Calculated properties

At the r2SCAN level, FeNi2 (Cmcm) shows an unscreened Drude ħω_p of 6.50 eV, a lowest bare plasma energy over all polarisations of 5.82 eV, a lowest plasmon energy of 9.93 eV, a −ε′/ε″ (633 nm) of 0.34, a solar-weighted absorptance of an optically thick sample of 31 % and a VLT (10 nm film) of 18 %.
At the r2SCAN level, Y3Pd2Al7 (R-3m) shows an unscreened Drude ħω_p of 4.25 eV, a lowest bare plasma energy over all polarisations of 3.31 eV, a lowest plasmon energy of 14.87 eV, a solar-weighted absorptance of an optically thick sample of 44 %, a VLT (10 nm film) of 23 % and a hyperbolic spectral bandwidth Δ(ħω) of 0.00 eV.
At the r2SCAN level, Au3Zn4 (R-3m) shows an unscreened Drude ħω_p of 7.07 eV, a lowest bare plasma energy over all polarisations of 5.96 eV, a −ε′/ε″ (633 nm) of 1.8, a solar-weighted absorptance of an optically thick sample of 22 %, a VLT (10 nm film) of 33 % and a hyperbolic spectral bandwidth Δ(ħω) of 0.00 eV.
According to r2SCAN, BaMg2RhZn (P4/mmm) has an unscreened Drude ħω_p of 4.18 eV, a lowest plasmon energy of 9.87 eV, a solar-weighted absorptance of an optically thick sample of 55 %, a VLT (10 nm film) of 36 %, a hyperbolic spectral bandwidth Δ(ħω) of 0.00 eV and a mean imaginary part of the interband dielectric function from 800 to 2500 nm of 5.5.
At the r2SCAN level, Ca3Sn2N2 (P21/m) shows an unscreened Drude ħω_p of 3.10 eV, a lowest bare plasma energy over all polarisations of 0.43 eV, a lowest plasmon energy of 1.69 eV, a transparency bandwidth above the plasmon resonance of 0.00 eV, a solar-weighted absorptance of an optically thick sample of 60 % and a VLT (10 nm film) of 47 %.
At the r2SCAN level, Ca2RhGa6 (C2/m) shows an unscreened Drude ħω_p of 3.74 eV, a lowest bare plasma energy over all polarisations of 3.34 eV, a lowest plasmon energy of 13.80 eV, a −ε′/ε″ (633 nm) of 0.19, a solar-weighted absorptance of an optically thick sample of 38 % and a VLT (10 nm film) of 18 %.
At the r2SCAN level, Ru3Si (P4/mmm) shows an unscreened Drude ħω_p of 5.91 eV, a −ε′/ε″ (633 nm) of 0.37, a solar-weighted absorptance of an optically thick sample of 32 %, a VLT (10 nm film) of 17 % and a mean imaginary part of the interband dielectric function from 800 to 2500 nm of 59.
According to r2SCAN, CaTaB4 (P6/mmm) has an unscreened Drude ħω_p of 4.56 eV, a lowest bare plasma energy over all polarisations of 3.37 eV, a lowest plasmon energy of 19.84 eV, a solar-weighted absorptance of an optically thick sample of 50 %, a VLT (10 nm film) of 27 % and a hyperbolic spectral bandwidth Δ(ħω) of 0.00 eV.
According to r2SCAN, ScAu2Ge (Cmcm) has an unscreened Drude ħω_p of 3.68 eV, a lowest bare plasma energy over all polarisations of 2.89 eV, a lowest plasmon energy of 13.32 eV, a solar-weighted absorptance of an optically thick sample of 45 %, a VLT (10 nm film) of 19 % and a hyperbolic spectral bandwidth Δ(ħω) of 0.09 eV.
According to r2SCAN, Ca2NiIrSn4 (Amm2) has an unscreened Drude ħω_p of 4.07 eV, a lowest bare plasma energy over all polarisations of 3.62 eV, a lowest plasmon energy of 13.61 eV, a solar-weighted absorptance of an optically thick sample of 46 %, a VLT (10 nm film) of 29 % and a hyperbolic spectral bandwidth Δ(ħω) of 0.00 eV.
According to r2SCAN, Sc2IrSi (Amm2) has an unscreened Drude ħω_p of 3.75 eV, a lowest bare plasma energy over all polarisations of 2.40 eV, a lowest plasmon energy of 15.92 eV, a −ε′/ε″ (633 nm) of 0.49, a solar-weighted absorptance of an optically thick sample of 40 % and a VLT (10 nm film) of 26 %.
According to r2SCAN, PaIr3 (Pm-3m) has an unscreened Drude ħω_p of 5.81 eV, a lowest plasmon energy of 15.05 eV, a solar-weighted absorptance of an optically thick sample of 43 %, a VLT (10 nm film) of 20 % and a mean imaginary part of the interband dielectric function from 800 to 2500 nm of 30.